Relaxed structures from a DFT study of the etch step *OH + *OH → *O + H2O(g) (H2O forming from OH and a neighbouring OH; once the site has reacted with 2 HBr) on bare monoclinic WO3(001)

They can include metastable forms and reference structures, such as a clean host or a free molecule. Learned potentials proposed many of the starting structures, and made any amorphous part.

A slab (BrHO96W32), relaxed in r2SCAN+rVV10 with the first 64 atoms held:
130
Lattice="10.4162 0 0 -0.0416 10.4161 0 0 0 30" pbc="T T F"
O 4.424 1.112 6
O 9.318 1.441 6.007
O 9.612 6.32 6
O 4.089 6.649 6.007
W 4.149 1.048 7.661
W 9.277 1.123 7.662
O 8.126 4.812 7.746
O 2.88 4.854 7.699
W 4.048 6.331 7.662
W 9.336 6.256 7.661
O 2.897 10.02 7.746
O 8.067 10.062 7.699
O 2.665 2.281 7.782
O 5.561 5.127 7.781
O 7.852 7.489 7.782
O 0.332 10.335 7.781
O 7.856 2.3 8.171
O 0.109 2.528 8.24
O 5.28 2.561 8.194
O 0.368 5.108 8.168
O 2.628 7.508 8.171
O 5.297 7.737 8.24
O 0.051 7.769 8.194
O 5.555 10.316 8.168
W 1.564 3.659 8.407
W 6.673 3.763 8.408
W 6.751 8.867 8.407
W 1.444 8.971 8.408
O 9.296 0.739 9.964
O 3.805 1.02 9.976
O 4.067 5.947 9.964
O 8.992 6.228 9.976
O 1.916 3.687 10.095
O 6.723 4.072 10.104
O 7.103 8.895 10.095
O 1.494 9.28 10.104
W 4.215 0.994 11.665
W 9.344 1.102 11.664
O 0.459 2.131 11.727
O 5.624 2.179 11.666
O 8.207 2.538 11.728
O 0.05 4.708 11.725
W 9.402 6.202 11.665
W 4.115 6.31 11.664
O 5.646 7.339 11.727
O 0.395 7.387 11.666
O 2.979 7.746 11.728
O 5.237 9.916 11.725
O 3.039 2.491 12.233
O 5.211 4.751 12.222
O 2.626 5.152 12.223
O 8.226 7.699 12.233
O -0.018 9.959 12.222
O 7.813 10.36 12.223
W 1.601 3.622 12.293
W 6.707 3.693 12.293
O 7.883 5.107 12.284
W 6.788 8.83 12.293
W 1.478 8.902 12.293
O 2.654 10.315 12.284
O 4.554 1.029 13.857
O 9.432 1.367 13.868
O 9.741 6.237 13.857
O 4.203 6.575 13.868
O 6.733 3.261 13.977
O 1.204 3.591 13.992
O 1.498 8.47 13.977
O 6.383 8.802 13.986
W 4.149 0.986 15.55
O 3.068 4.701 15.531
W 4.215 6.133 15.548
W 9.329 6.209 15.549
W 9.441 0.929 15.568
O 2.714 2.122 15.612
O 8.322 4.681 15.621
O 5.734 5.098 15.625
O 7.895 7.341 15.578
O 3.092 9.874 15.599
O 8.249 9.929 15.568
O 0.502 10.308 15.666
O 7.957 2.105 16.099
O 5.286 2.497 16.112
O 0.498 5.134 16.11
O 2.716 7.281 16.074
O 0.055 7.712 16.119
O 5.676 10.334 16.12
O 0.133 2.467 16.174
W 6.802 3.531 16.175
W 1.532 3.629 16.15
O 5.298 7.654 16.177
W 1.585 8.731 16.172
W 6.712 8.82 16.17
O 3.86 0.914 17.727
O 4.153 5.762 17.728
O 9.027 6.175 17.722
O 9.399 0.659 17.78
O 1.974 3.611 17.86
O 6.838 3.908 17.871
O 7.141 8.747 17.851
O 1.705 9.06 17.872
W 4.255 0.88 19.408
W 4.208 6.044 19.432
W 9.424 6.124 19.403
W 9.407 0.846 19.527
O 0.53 2.075 19.526
O 0.139 4.684 19.535
O 5.652 2.061 19.629
O 8.296 2.403 19.605
O 5.664 7.216 19.636
O 0.439 7.274 19.619
O 5.321 9.854 19.586
O 3.112 7.558 19.736
O 0.146 9.87 19.902
O 3.135 2.375 20.02
W 1.648 3.456 19.974
O 7.902 10.214 19.967
O 5.321 4.691 20.051
O 2.736 5.032 20.056
O 8.033 5.03 20.124
O 8.322 7.557 20.099
W 6.889 3.524 20.158
W 1.651 8.734 20.17
W 6.815 8.655 20.152
O 2.815 10.238 20.154
O 1.213 3.404 21.723
O 6.866 3.219 21.814
O 1.551 8.474 21.832
O 6.502 8.703 21.808
H 0.52 2.718 22.069
Br 9.612 1.255 22.202

A slab (BrHO96W32), relaxed in r2SCAN+rVV10 with the first 64 atoms held:
130
Lattice="10.4162 0 0 -0.0416 10.4161 0 0 0 30" pbc="T T F"
O 4.424 1.112 6
O 9.318 1.441 6.007
O 9.612 6.32 6
O 4.089 6.649 6.007
W 4.149 1.048 7.661
W 9.277 1.123 7.662
O 8.126 4.812 7.746
O 2.88 4.854 7.699
W 4.048 6.331 7.662
W 9.336 6.256 7.661
O 2.897 10.02 7.746
O 8.067 10.062 7.699
O 2.665 2.281 7.782
O 5.561 5.127 7.781
O 7.852 7.489 7.782
O 0.332 10.335 7.781
O 7.856 2.3 8.171
O 0.109 2.528 8.24
O 5.28 2.561 8.194
O 0.368 5.108 8.168
O 2.628 7.508 8.171
O 5.297 7.737 8.24
O 0.051 7.769 8.194
O 5.555 10.316 8.168
W 1.564 3.659 8.407
W 6.673 3.763 8.408
W 6.751 8.867 8.407
W 1.444 8.971 8.408
O 9.296 0.739 9.964
O 3.805 1.02 9.976
O 4.067 5.947 9.964
O 8.992 6.228 9.976
O 1.916 3.687 10.095
O 6.723 4.072 10.104
O 7.103 8.895 10.095
O 1.494 9.28 10.104
W 4.215 0.994 11.665
W 9.344 1.102 11.664
O 0.459 2.131 11.727
O 5.624 2.179 11.666
O 8.207 2.538 11.728
O 0.05 4.708 11.725
W 9.402 6.202 11.665
W 4.115 6.31 11.664
O 5.646 7.339 11.727
O 0.395 7.387 11.666
O 2.979 7.746 11.728
O 5.237 9.916 11.725
O 3.039 2.491 12.233
O 5.211 4.751 12.222
O 2.626 5.152 12.223
O 8.226 7.699 12.233
O -0.018 9.959 12.222
O 7.813 10.36 12.223
W 1.601 3.622 12.293
W 6.707 3.693 12.293
O 7.883 5.107 12.284
W 6.788 8.83 12.293
W 1.478 8.902 12.293
O 2.654 10.315 12.284
O 4.554 1.029 13.857
O 9.432 1.367 13.868
O 9.741 6.237 13.857
O 4.203 6.575 13.868
O 6.734 3.248 13.975
O 1.202 3.603 13.987
O 1.513 8.462 13.981
O 6.391 8.806 13.985
W 9.472 0.923 15.548
W 4.144 1 15.549
W 9.32 6.191 15.546
O 2.716 2.142 15.588
O 3.066 4.737 15.595
O 8.323 4.657 15.581
O 5.747 5.091 15.63
W 4.254 6.139 15.569
O 7.9 7.337 15.605
O 3.094 9.888 15.619
O 8.265 9.918 15.55
O 0.526 10.3 15.592
O 7.958 2.063 16.109
O 0.115 2.453 16.149
O 5.288 2.508 16.125
O 0.476 5.135 16.127
O 2.729 7.313 16.116
O 0.059 7.71 16.112
W 1.58 8.72 16.148
O 5.681 10.356 16.103
W 6.829 3.502 16.171
W 1.531 3.631 16.165
O 5.317 7.677 16.161
W 6.728 8.854 16.171
O 9.504 0.528 17.725
O 3.853 0.952 17.728
O 8.985 6.131 17.72
O 4.26 5.856 17.776
O 1.915 3.535 17.853
O 6.936 3.881 17.862
O 7.137 8.844 17.86
O 1.608 9.118 17.87
W 9.534 0.808 19.43
W 4.223 1.026 19.414
W 9.374 6.201 19.401
O 5.719 2.065 19.519
W 4.344 6.022 19.526
O 0.444 7.27 19.481
O 3.092 7.619 19.514
O 5.722 7.28 19.615
O 0.514 2 19.704
O 8.394 2.335 19.651
O 0.105 4.69 19.665
O 5.303 9.933 19.747
O 5.41 4.611 19.948
O 2.755 5.014 19.891
O 8.314 7.583 20.028
W 1.74 8.715 19.962
O 3.142 2.371 20.055
W 6.988 3.476 20.147
W 1.581 3.594 20.14
O 0.128 9.831 20.06
O 2.774 10.229 20.062
O 7.99 10.263 20.07
O 8.054 5.004 20.166
W 6.775 8.795 20.172
O 1.76 8.252 21.71
O 6.87 3.136 21.794
O 1.396 3.599 21.817
O 6.575 8.714 21.841
H 2.488 7.621 22.064
Br 4.129 6.454 22.183

A slab (Br2H2O96W32), relaxed in r2SCAN+rVV10 with the first 64 atoms held:
132
Lattice="10.4162 0 0 -0.0416 10.4161 0 0 0 30" pbc="T T F"
O 4.424 1.112 6
O 9.318 1.441 6.007
O 9.612 6.32 6
O 4.089 6.649 6.007
W 4.149 1.048 7.661
W 9.277 1.123 7.662
O 8.126 4.812 7.746
O 2.88 4.854 7.699
W 4.048 6.331 7.662
W 9.336 6.256 7.661
O 2.897 10.02 7.746
O 8.067 10.062 7.699
O 2.665 2.281 7.782
O 5.561 5.127 7.781
O 7.852 7.489 7.782
O 0.332 10.335 7.781
O 7.856 2.3 8.171
O 0.109 2.528 8.24
O 5.28 2.561 8.194
O 0.368 5.108 8.168
O 2.628 7.508 8.171
O 5.297 7.737 8.24
O 0.051 7.769 8.194
O 5.555 10.316 8.168
W 1.564 3.659 8.407
W 6.673 3.763 8.408
W 6.751 8.867 8.407
W 1.444 8.971 8.408
O 9.296 0.739 9.964
O 3.805 1.02 9.976
O 4.067 5.947 9.964
O 8.992 6.228 9.976
O 1.916 3.687 10.095
O 6.723 4.072 10.104
O 7.103 8.895 10.095
O 1.494 9.28 10.104
W 4.215 0.994 11.665
W 9.344 1.102 11.664
O 0.459 2.131 11.727
O 5.624 2.179 11.666
O 8.207 2.538 11.728
O 0.05 4.708 11.725
W 9.402 6.202 11.665
W 4.115 6.31 11.664
O 5.646 7.339 11.727
O 0.395 7.387 11.666
O 2.979 7.746 11.728
O 5.237 9.916 11.725
O 3.039 2.491 12.233
O 5.211 4.751 12.222
O 2.626 5.152 12.223
O 8.226 7.699 12.233
O -0.018 9.959 12.222
O 7.813 10.36 12.223
W 1.601 3.622 12.293
W 6.707 3.693 12.293
O 7.883 5.107 12.284
W 6.788 8.83 12.293
W 1.478 8.902 12.293
O 2.654 10.315 12.284
O 4.554 1.029 13.857
O 9.432 1.367 13.868
O 9.741 6.237 13.857
O 4.203 6.575 13.868
O 6.752 3.236 13.972
O 1.204 3.597 13.986
O 1.528 8.455 13.98
O 6.398 8.791 13.986
W 9.487 0.912 15.543
W 4.153 0.998 15.545
O 8.278 9.91 15.544
O 2.707 2.121 15.569
O 8.346 4.649 15.602
O 3.091 4.722 15.597
O 5.77 5.097 15.582
W 4.272 6.126 15.563
W 9.345 6.184 15.575
O 3.113 9.874 15.602
O 0.542 10.304 15.565
O 7.919 7.326 15.658
O 7.961 2.053 16.135
O 0.11 2.453 16.148
O 5.284 2.516 16.082
W 6.838 3.493 16.141
O 0.52 5.129 16.107
O 2.742 7.306 16.144
O 0.084 7.723 16.098
W 1.606 8.719 16.131
O 5.694 10.358 16.064
W 1.545 3.611 16.154
O 5.324 7.674 16.16
W 6.732 8.851 16.16
O 9.552 0.487 17.713
O 3.896 0.952 17.705
O 1.953 3.48 17.836
O 6.855 3.9 17.827
O 4.325 5.818 17.775
O 9.163 6.124 17.772
O 1.629 9.18 17.849
O 7.095 8.905 17.857
W 9.465 0.903 19.387
W 4.264 1.036 19.393
O 8.45 2.416 19.396
O 0.589 7.308 19.391
O 3.236 7.658 19.45
O 5.798 2.016 19.477
W 4.354 5.973 19.528
W 9.489 6.238 19.517
O 0.149 4.593 19.558
O 5.792 7.213 19.626
O 0.575 1.88 19.761
O 2.757 5.033 19.844
O 8.385 7.719 19.846
O 5.3 9.911 19.785
W 1.862 8.692 19.874
O 3.226 2.399 20.032
O 5.371 4.535 20.001
O 7.994 5.035 19.97
O 2.756 10.287 19.999
W 6.991 3.525 20.052
W 1.589 3.562 20.096
W 6.778 8.757 20.124
O 8.006 10.324 20.057
O 0.043 9.741 20.211
H 9.809 9.085 20.526
O 1.872 8.262 21.626
O 7.072 3.111 21.69
O 1.42 3.604 21.772
O 6.674 8.648 21.802
H 2.518 7.58 22.034
Br 9.85 6.25 22.069
Br 4.162 6.435 22.162

A slab (Br2H2O96W32), relaxed in r2SCAN+rVV10 with the first 64 atoms held:
132
Lattice="10.4162 0 0 -0.0416 10.4161 0 0 0 30" pbc="T T F"
O 4.424 1.112 6
O 9.318 1.441 6.007
O 9.612 6.32 6
O 4.089 6.649 6.007
W 4.149 1.048 7.661
W 9.277 1.123 7.662
O 8.126 4.812 7.746
O 2.88 4.854 7.699
W 4.048 6.331 7.662
W 9.336 6.256 7.661
O 2.897 10.02 7.746
O 8.067 10.062 7.699
O 2.665 2.281 7.782
O 5.561 5.127 7.781
O 7.852 7.489 7.782
O 0.332 10.335 7.781
O 7.856 2.3 8.171
O 0.109 2.528 8.24
O 5.28 2.561 8.194
O 0.368 5.108 8.168
O 2.628 7.508 8.171
O 5.297 7.737 8.24
O 0.051 7.769 8.194
O 5.555 10.316 8.168
W 1.564 3.659 8.407
W 6.673 3.763 8.408
W 6.751 8.867 8.407
W 1.444 8.971 8.408
O 9.296 0.739 9.964
O 3.805 1.02 9.976
O 4.067 5.947 9.964
O 8.992 6.228 9.976
O 1.916 3.687 10.095
O 6.723 4.072 10.104
O 7.103 8.895 10.095
O 1.494 9.28 10.104
W 4.215 0.994 11.665
W 9.344 1.102 11.664
O 0.459 2.131 11.727
O 5.624 2.179 11.666
O 8.207 2.538 11.728
O 0.05 4.708 11.725
W 9.402 6.202 11.665
W 4.115 6.31 11.664
O 5.646 7.339 11.727
O 0.395 7.387 11.666
O 2.979 7.746 11.728
O 5.237 9.916 11.725
O 3.039 2.491 12.233
O 5.211 4.751 12.222
O 2.626 5.152 12.223
O 8.226 7.699 12.233
O -0.018 9.959 12.222
O 7.813 10.36 12.223
W 1.601 3.622 12.293
W 6.707 3.693 12.293
O 7.883 5.107 12.284
W 6.788 8.83 12.293
W 1.478 8.902 12.293
O 2.654 10.315 12.284
O 4.554 1.029 13.857
O 9.432 1.367 13.868
O 9.741 6.237 13.857
O 4.203 6.575 13.868
O 6.746 3.241 13.973
O 1.212 3.592 13.988
O 1.524 8.448 13.978
O 6.39 8.799 13.985
W 9.485 0.913 15.542
W 9.331 6.185 15.542
O 8.284 9.906 15.535
W 4.167 0.986 15.578
O 2.735 2.131 15.643
O 8.341 4.643 15.573
O 3.083 4.729 15.596
O 5.762 5.091 15.6
W 4.27 6.13 15.565
O 7.892 7.314 15.583
O 3.108 9.875 15.629
O 0.542 10.301 15.566
O 7.972 2.054 16.129
O 0.126 2.451 16.142
O 5.31 2.508 16.11
O 0.491 5.139 16.087
O 2.731 7.299 16.132
O 0.053 7.711 16.077
W 1.589 8.708 16.117
O 5.714 10.34 16.099
W 6.847 3.496 16.154
W 1.538 3.629 16.157
O 5.321 7.671 16.172
W 6.749 8.831 16.157
O 9.541 0.521 17.712
O 9.024 6.134 17.712
O 3.973 0.934 17.779
O 6.929 3.922 17.838
O 4.311 5.819 17.789
O 7.224 8.793 17.831
O 1.552 9.106 17.837
O 1.862 3.612 17.858
W 9.402 0.928 19.384
W 9.339 6.244 19.407
O 2.698 7.196 19.447
W 4.212 1.086 19.536
O 7.912 1.994 19.455
O 5.321 2.537 19.547
W 4.356 6.073 19.529
O 5.374 7.639 19.528
O 0.038 7.742 19.527
O 5.739 10.302 19.553
O 0.045 2.418 19.673
O 0.457 5.147 19.713
O 3.102 9.802 19.807
O 2.609 2.018 19.871
O 3.133 4.646 19.944
W 1.734 8.631 19.873
O 8.413 4.668 20.04
O 5.793 5.053 20.019
W 6.931 3.532 20.093
W 1.578 3.648 20.116
O 7.955 7.247 20.056
W 6.753 8.863 20.09
O 8.42 9.92 20.105
O 0.632 0.003 20.152
H 1.316 0.694 20.288
O 6.895 3.165 21.738
O 1.72 8.312 21.659
O 6.45 8.864 21.746
O 1.397 3.602 21.794
Br 4.379 0.915 22.08
H 2.462 7.763 22.089
Br 4.08 6.525 22.154

A slab (Br2H2O96W32), relaxed in r2SCAN+rVV10 with the first 64 atoms held:
132
Lattice="10.4162 0 0 -0.0416 10.4161 0 0 0 30" pbc="T T F"
O 4.424 1.112 6
O 9.318 1.441 6.007
O 9.612 6.32 6
O 4.089 6.649 6.007
W 4.149 1.048 7.661
W 9.277 1.123 7.662
O 8.126 4.812 7.746
O 2.88 4.854 7.699
W 4.048 6.331 7.662
W 9.336 6.256 7.661
O 2.897 10.02 7.746
O 8.067 10.062 7.699
O 2.665 2.281 7.782
O 5.561 5.127 7.781
O 7.852 7.489 7.782
O 0.332 10.335 7.781
O 7.856 2.3 8.171
O 0.109 2.528 8.24
O 5.28 2.561 8.194
O 0.368 5.108 8.168
O 2.628 7.508 8.171
O 5.297 7.737 8.24
O 0.051 7.769 8.194
O 5.555 10.316 8.168
W 1.564 3.659 8.407
W 6.673 3.763 8.408
W 6.751 8.867 8.407
W 1.444 8.971 8.408
O 9.296 0.739 9.964
O 3.805 1.02 9.976
O 4.067 5.947 9.964
O 8.992 6.228 9.976
O 1.916 3.687 10.095
O 6.723 4.072 10.104
O 7.103 8.895 10.095
O 1.494 9.28 10.104
W 4.215 0.994 11.665
W 9.344 1.102 11.664
O 0.459 2.131 11.727
O 5.624 2.179 11.666
O 8.207 2.538 11.728
O 0.05 4.708 11.725
W 9.402 6.202 11.665
W 4.115 6.31 11.664
O 5.646 7.339 11.727
O 0.395 7.387 11.666
O 2.979 7.746 11.728
O 5.237 9.916 11.725
O 3.039 2.491 12.233
O 5.211 4.751 12.222
O 2.626 5.152 12.223
O 8.226 7.699 12.233
O -0.018 9.959 12.222
O 7.813 10.36 12.223
W 1.601 3.622 12.293
W 6.707 3.693 12.293
O 7.883 5.107 12.284
W 6.788 8.83 12.293
W 1.478 8.902 12.293
O 2.654 10.315 12.284
O 4.554 1.029 13.857
O 9.432 1.367 13.868
O 9.741 6.237 13.857
O 4.203 6.575 13.868
O 6.744 3.242 13.973
O 1.208 3.595 13.986
O 1.511 8.453 13.979
O 6.395 8.801 13.986
W 4.146 0.98 15.543
O 3.1 4.704 15.545
W 4.267 6.123 15.541
W 9.485 0.935 15.576
O 2.709 2.112 15.598
O 8.335 4.668 15.632
O 5.772 5.092 15.555
W 9.343 6.186 15.567
O 7.918 7.338 15.633
O 3.105 9.855 15.571
O 8.266 9.938 15.586
O 0.528 10.304 15.625
O 7.96 2.097 16.133
O 5.274 2.496 16.104
O 0.521 5.144 16.097
O 2.732 7.268 16.104
O 0.075 7.721 16.108
O 5.309 7.664 16.137
W 1.607 8.702 16.123
O 5.676 10.347 16.087
O 0.136 2.475 16.164
W 6.804 3.505 16.16
W 1.56 3.634 16.157
W 6.729 8.841 16.152
O 3.829 0.876 17.727
O 4.33 5.758 17.71
O 9.482 0.656 17.787
O 2.017 3.609 17.836
O 6.769 3.93 17.846
O 9.135 6.142 17.775
O 7.061 8.815 17.85
O 1.706 9.083 17.844
W 4.091 0.928 19.432
O 7.815 2.075 19.446
W 4.269 6.124 19.395
W 9.334 1.081 19.507
O 0.122 2.513 19.493
W 9.247 6.119 19.531
O 2.701 7.224 19.498
O 0.041 7.799 19.515
O 0.51 5.15 19.584
O 5.245 7.656 19.648
O 5.198 2.466 19.677
O 5.635 10.341 19.694
O 0.708 0.005 19.918
O 8.309 4.607 19.915
O 7.828 7.255 19.872
W 1.572 8.638 19.898
O 8.329 9.879 19.925
O 2.677 2.008 20.021
O 3.127 9.847 20.047
W 6.698 3.521 20.108
W 1.556 3.686 20.081
O 3.146 4.763 20.081
O 5.692 5.127 20.098
W 6.795 8.862 20.112
H 1.354 0.7 20.168
O 1.261 3.643 21.739
O 1.468 8.344 21.679
O 6.798 3.228 21.762
O 6.608 8.828 21.789
Br 9.404 1.284 22.063
H 0.739 7.735 22.062
Br 9.67 6.373 22.157

A slab (Br2O95W32), relaxed in r2SCAN+rVV10 with the first 64 atoms held:
129
Lattice="10.4162 0 0 -0.0416 10.4161 0 0 0 30" pbc="T T F"
O 4.424 1.112 6
O 9.318 1.441 6.007
O 9.612 6.32 6
O 4.089 6.649 6.007
W 4.149 1.048 7.661
W 9.277 1.123 7.662
O 8.126 4.812 7.746
O 2.88 4.854 7.699
W 4.048 6.331 7.662
W 9.336 6.256 7.661
O 2.897 10.02 7.746
O 8.067 10.062 7.699
O 2.665 2.281 7.782
O 5.561 5.127 7.781
O 7.852 7.489 7.782
O 0.332 10.335 7.781
O 7.856 2.3 8.171
O 0.109 2.528 8.24
O 5.28 2.561 8.194
O 0.368 5.108 8.168
O 2.628 7.508 8.171
O 5.297 7.737 8.24
O 0.051 7.769 8.194
O 5.555 10.316 8.168
W 1.564 3.659 8.407
W 6.673 3.763 8.408
W 6.751 8.867 8.407
W 1.444 8.971 8.408
O 9.296 0.739 9.964
O 3.805 1.02 9.976
O 4.067 5.947 9.964
O 8.992 6.228 9.976
O 1.916 3.687 10.095
O 6.723 4.072 10.104
O 7.103 8.895 10.095
O 1.494 9.28 10.104
W 4.215 0.994 11.665
W 9.344 1.102 11.664
O 0.459 2.131 11.727
O 5.624 2.179 11.666
O 8.207 2.538 11.728
O 0.05 4.708 11.725
W 9.402 6.202 11.665
W 4.115 6.31 11.664
O 5.646 7.339 11.727
O 0.395 7.387 11.666
O 2.979 7.746 11.728
O 5.237 9.916 11.725
O 3.039 2.491 12.233
O 5.211 4.751 12.222
O 2.626 5.152 12.223
O 8.226 7.699 12.233
O -0.018 9.959 12.222
O 7.813 10.36 12.223
W 1.601 3.622 12.293
W 6.707 3.693 12.293
O 7.883 5.107 12.284
W 6.788 8.83 12.293
W 1.478 8.902 12.293
O 2.654 10.315 12.284
O 4.554 1.029 13.857
O 9.432 1.367 13.868
O 9.741 6.237 13.857
O 4.203 6.575 13.868
O 6.738 3.236 13.971
O 1.21 3.578 13.986
O 1.513 8.46 13.984
O 6.392 8.787 13.985
W 9.469 0.915 15.549
O 3.08 4.713 15.547
W 4.261 6.111 15.545
W 9.34 6.163 15.546
O 8.276 9.909 15.54
W 4.173 0.971 15.579
O 8.34 4.638 15.556
O 5.765 5.083 15.576
O 7.905 7.312 15.601
O 3.102 9.868 15.617
O 0.529 10.299 15.615
O 2.743 2.124 15.66
O 7.973 2.07 16.121
O 5.311 2.497 16.134
O 0.502 5.133 16.073
O 2.732 7.288 16.11
O 0.062 7.707 16.098
W 1.589 8.699 16.123
O 5.71 10.323 16.091
O 0.137 2.446 16.169
W 6.835 3.504 16.163
W 1.548 3.615 16.171
O 5.319 7.647 16.182
W 6.746 8.806 16.164
O 9.454 0.57 17.727
O 4.262 5.72 17.705
O 9.042 6.074 17.704
O 3.966 0.881 17.782
O 6.924 3.962 17.837
O 7.197 8.777 17.843
O 1.909 3.657 17.865
O 1.616 9.07 17.861
W 9.371 0.953 19.411
W 4.203 6.125 19.385
W 9.373 6.207 19.398
W 4.278 1.084 19.524
O 5.384 2.518 19.481
O 2.742 7.26 19.497
O 0.125 7.608 19.504
O 7.95 2.086 19.552
O 5.352 7.575 19.578
O 5.714 10.243 19.566
O 0.128 2.346 19.7
O 0.42 5.038 19.733
O 2.739 2.112 19.862
W 1.638 8.842 19.901
O 3.1 9.844 19.891
O 7.998 7.277 20.034
O 0.454 10.215 19.991
W 6.851 3.643 20.147
O 8.361 4.725 20.113
O 3.096 4.773 20.116
O 5.652 5.081 20.09
W 6.771 8.814 20.126
W 1.599 3.592 20.175
O 8.323 9.967 20.15
O 6.79 3.239 21.781
O 1.393 3.514 21.846
O 6.443 8.785 21.777
Br 4.424 0.94 22.084
Br 1.627 8.304 22.249

A slab (Br2O95W32), relaxed in r2SCAN+rVV10 with the first 64 atoms held:
129
Lattice="10.4162 0 0 -0.0416 10.4161 0 0 0 30" pbc="T T F"
O 4.424 1.112 6
O 9.318 1.441 6.007
O 9.612 6.32 6
O 4.089 6.649 6.007
W 4.149 1.048 7.661
W 9.277 1.123 7.662
O 8.126 4.812 7.746
O 2.88 4.854 7.699
W 4.048 6.331 7.662
W 9.336 6.256 7.661
O 2.897 10.02 7.746
O 8.067 10.062 7.699
O 2.665 2.281 7.782
O 5.561 5.127 7.781
O 7.852 7.489 7.782
O 0.332 10.335 7.781
O 7.856 2.3 8.171
O 0.109 2.528 8.24
O 5.28 2.561 8.194
O 0.368 5.108 8.168
O 2.628 7.508 8.171
O 5.297 7.737 8.24
O 0.051 7.769 8.194
O 5.555 10.316 8.168
W 1.564 3.659 8.407
W 6.673 3.763 8.408
W 6.751 8.867 8.407
W 1.444 8.971 8.408
O 9.296 0.739 9.964
O 3.805 1.02 9.976
O 4.067 5.947 9.964
O 8.992 6.228 9.976
O 1.916 3.687 10.095
O 6.723 4.072 10.104
O 7.103 8.895 10.095
O 1.494 9.28 10.104
W 4.215 0.994 11.665
W 9.344 1.102 11.664
O 0.459 2.131 11.727
O 5.624 2.179 11.666
O 8.207 2.538 11.728
O 0.05 4.708 11.725
W 9.402 6.202 11.665
W 4.115 6.31 11.664
O 5.646 7.339 11.727
O 0.395 7.387 11.666
O 2.979 7.746 11.728
O 5.237 9.916 11.725
O 3.039 2.491 12.233
O 5.211 4.751 12.222
O 2.626 5.152 12.223
O 8.226 7.699 12.233
O -0.018 9.959 12.222
O 7.813 10.36 12.223
W 1.601 3.622 12.293
W 6.707 3.693 12.293
O 7.883 5.107 12.284
W 6.788 8.83 12.293
W 1.478 8.902 12.293
O 2.654 10.315 12.284
O 4.554 1.029 13.857
O 9.432 1.367 13.868
O 9.741 6.237 13.857
O 4.203 6.575 13.868
O 6.741 3.236 13.97
O 1.206 3.584 13.986
O 1.522 8.455 13.983
O 6.387 8.794 13.984
W 9.48 0.909 15.546
O 3.075 4.719 15.545
W 4.268 6.11 15.545
W 9.329 6.178 15.544
O 8.276 9.907 15.547
W 4.167 0.985 15.579
O 2.739 2.132 15.649
O 8.337 4.643 15.561
O 5.765 5.079 15.585
O 7.896 7.319 15.586
O 3.104 9.872 15.628
O 0.537 10.294 15.593
O 7.979 2.061 16.116
O 5.315 2.499 16.13
O 0.487 5.136 16.081
O 2.734 7.285 16.122
O 0.061 7.709 16.088
W 1.596 8.698 16.121
O 5.704 10.33 16.099
O 0.142 2.441 16.174
W 6.849 3.496 16.165
W 1.541 3.63 16.168
O 5.312 7.65 16.172
W 6.736 8.818 16.162
O 9.486 0.538 17.718
O 4.278 5.711 17.715
O 9.007 6.117 17.702
O 3.945 0.921 17.784
O 6.958 3.923 17.845
O 7.167 8.768 17.844
O 1.92 3.685 17.858
O 1.597 9.074 17.858
W 9.501 0.867 19.413
W 4.305 6.042 19.41
W 9.324 6.255 19.398
W 4.237 1.128 19.529
O 5.401 2.519 19.505
O 2.713 7.257 19.523
O 0.066 7.664 19.525
O 0.128 2.396 19.615
O 5.282 7.594 19.629
O 5.672 10.26 19.561
O 8.011 2.044 19.658
O 0.406 5.1 19.704
O 2.729 2.174 19.864
W 1.714 8.739 19.884
O 3.074 9.873 19.88
O 5.702 5.044 20.01
O 7.926 7.273 20.029
O 0.464 10.238 19.989
W 1.545 3.645 20.149
O 8.37 4.733 20.122
O 3.074 4.824 20.146
W 6.735 8.86 20.127
O 8.299 9.951 20.099
W 6.962 3.524 20.152
O 6.81 3.249 21.807
O 1.302 3.546 21.814
O 6.436 8.848 21.785
Br 4.382 0.953 22.087
Br 1.602 8.367 22.261
